First-principles data

Compound & Space group & Method & Result \\
\hline
Y$_{2}$LaCaAs$_{4}$ & P2/m, no. 10 & r2SCAN+rVV10 & interband part of Im ε(ω) at a photon energy of 0.5 eV 16; interband part of Im ε(ω) at a photon energy of 0.75 eV 18; interband part of Im ε(ω) at a photon energy of 1 eV 11; interband part of Im ε(ω) at a photon energy of 1.25 eV 10; interband part of Im ε(ω) at a photon energy of 1.5 eV 8.4; interband part of Im ε(ω) at a photon energy of 2 eV 6.3 \\
Rh$_{5}$TaSc$_{4}$ & P4/mmm, no. 123 & r2SCAN meta-GGA & interband part of Im ε(ω) at a photon energy of 0.5 eV 105; interband part of Im ε(ω) at a photon energy of 0.75 eV 52; interband part of Im ε(ω) at a photon energy of 1 eV 34; interband part of Im ε(ω) at a photon energy of 1.25 eV 20; interband part of Im ε(ω) at a photon energy of 1.5 eV 16; interband part of Im ε(ω) at a photon energy of 2 eV 10 \\
Al$_{2}$AuZr$_{2}$ & C2/m, no. 12 & r2SCAN meta-GGA & interband part of Im ε(ω) at a photon energy of 0.5 eV 64; interband part of Im ε(ω) at a photon energy of 0.75 eV 42; interband part of Im ε(ω) at a photon energy of 1 eV 37; interband part of Im ε(ω) at a photon energy of 1.25 eV 29; interband part of Im ε(ω) at a photon energy of 1.5 eV 21; interband part of Im ε(ω) at a photon energy of 2 eV 16 \\
Al$_{2}$GaPt$_{5}$ & Pbam, no. 55 & r2SCAN meta-GGA & interband part of Im ε(ω) at a photon energy of 3 eV 13; interband part of Im ε(ω) at a photon energy of 5 eV 7.4 \\
Ni$_{7}$Si$_{8}$ & P2/m, no. 10 & r2SCAN meta-GGA & interband part of Im ε(ω) at a photon energy of 3 eV 15; interband part of Im ε(ω) at a photon energy of 5 eV 13 \\
AlTi$_{3}$N & Cmcm, no. 63 & r2SCAN meta-GGA & interband part of Im ε(ω) at a photon energy of 0.5 eV 38; interband part of Im ε(ω) at a photon energy of 0.75 eV 27; interband part of Im ε(ω) at a photon energy of 1 eV 20; interband part of Im ε(ω) at a photon energy of 1.25 eV 20; interband part of Im ε(ω) at a photon energy of 1.5 eV 23; interband part of Im ε(ω) at a photon energy of 2 eV 20 \\
Cu$_{2}$As & P4/nmm, no. 129 & r2SCAN meta-GGA & interband part of Im ε(ω) at a photon energy of 0.5 eV 44; interband part of Im ε(ω) at a photon energy of 0.75 eV 26; interband part of Im ε(ω) at a photon energy of 1 eV 19; interband part of Im ε(ω) at a photon energy of 1.25 eV 16; interband part of Im ε(ω) at a photon energy of 1.5 eV 11; interband part of Im ε(ω) at a photon energy of 2 eV 5.7 \\
IrNiCrMo & Pmmm, no. 47 & r2SCAN meta-GGA & interband part of Im ε(ω) at a photon energy of 0.5 eV 50; interband part of Im ε(ω) at a photon energy of 0.75 eV 49; interband part of Im ε(ω) at a photon energy of 1 eV 43; interband part of Im ε(ω) at a photon energy of 1.25 eV 47; interband part of Im ε(ω) at a photon energy of 1.5 eV 54; interband part of Im ε(ω) at a photon energy of 2 eV 45 \\
Sn$_{2}$In$_{2}$Sr & I4/mmm, no. 139 & r2SCAN meta-GGA & interband part of Im ε(ω) at a photon energy of 3 eV 17; interband part of Im ε(ω) at a photon energy of 5 eV 3.7 \\
Al$_{9}$Sc$_{2}$Y & P4/mmm, no. 123 & r2SCAN meta-GGA & interband part of Im ε(ω) at a photon energy of 3 eV 20; interband part of Im ε(ω) at a photon energy of 5 eV 11 \\
CoNiZnAl & F-43m & r2SCAN meta-GGA & interband part of Im ε(ω) at a photon energy of 3 eV 8.5; interband part of Im ε(ω) at a photon energy of 5 eV 12 \\
SnIn$_{3}$Pd$_{12}$ & P4/mmm, no. 123 & r2SCAN meta-GGA & interband part of Im ε(ω) at a photon energy of 0.5 eV 45; interband part of Im ε(ω) at a photon energy of 0.75 eV 25; interband part of Im ε(ω) at a photon energy of 1 eV 25; interband part of Im ε(ω) at a photon energy of 1.25 eV 29; interband part of Im ε(ω) at a photon energy of 1.5 eV 39; interband part of Im ε(ω) at a photon energy of 2 eV 26 \\